Computed values

At the HSE level, the (110) facet of Y<sub>4</sub>NbN<sub>5</sub> (space group I4) (15.8 Å thick) shows a N(E) within ~0.2 eV of E<sub>F</sub> of 0.278 states/eV per atom.
According to HISS, the (001) facet of LaYGe<sub>3</sub> (space group Cmcm) (8.0 Å thick) (remark: doubtful) has a N(E) within ~0.2 eV of E<sub>F</sub> of 0.302 states/eV per atom.